Simulation summary

[CHGNet 0.3.0 (machine-learned potential)] Rb2CsKAg4S4 (C2/m), +2% biaxial strain in the (100) plane: strain-induced change in total energy = 4.285 meV/atom, average in-plane stress (tensile positive) = 1.166 GPa
[EAM (force field)] Fe2Pt3Co (C2/m): min. optical phonon freq. at Γ (imag. as negative) = 76.37 cm⁻¹
[LDA] Sc3As2S (P-3m1), +2.4% biaxial strain in the (0001) plane: mean atomic volume = 18.9 Å³ per atom
[PBEsol] Zr6CN5 (P4/mmm): mean atomic volume = 12.0 Å³ per atom